First-principles data

crystal	space group	method	remark	mean electron effective mass [electron masses]
Ca4RbKCs2Sb4	I4mm, No. 107	optB88-vdW	doubtful	0.24
MoAuLiO4	I-4, No. 82	BEEF-vdW	-	0.95
HfLiNO	Pmmn, No. 59	r2SCAN	-	0.60
BeSnPAs	I212121	r2SCAN	-	0.32
Li2RbCsBr4	Amm2, No. 38	MS1	-	0.42
Al4AsSb3	P3m1, No. 156	r2SCAN	-	0.15
LaBiSc2O6	R3	r2SCAN+D3(BJ)-ATM	-	0.67
CsKRb2Br4F4	Amm2	GAM	-	1.15
V2Ni2ZnO8	Cmce, No. 64	PBEsol	-	3.21
AlGaIn2Sb4	Amm2, No. 38	r2SCAN+D3(BJ)-ATM	-	0.03
CdMg2CaO4	Cmmm, No. 65	SG4	-	0.28
CaAlGaPo4	I222	r2SCAN	-	0.21